Computed values

Compound	Space group	Functional	Remark	ΔEf [eV/atom]
Cu₂MgGeSe₄	I4̄	LDA	doubtful: it includes the strain energy of another functional's geometry	-0.44
Pd3Co	P63/mmc	PET-OMat-S (machine-learned potential)	-	0.04